Simulation summary

layered perovskite Ti₂Ca₃O₇, Ti 2p core electrons, reference: titanium, in space group 194 by r²SCAN → VBM-referenced binding energy (BE) 455.05 eV, XPS chemical shift 1.25 eV, initial-state BE shift -0.60 eV, final-state part of the XPS binding energy shift 1.85 eV
In7AlP8 (F-43m), P 2p3/2 core level by HSE06 → VBM-referenced binding energy (BE) 127.69 eV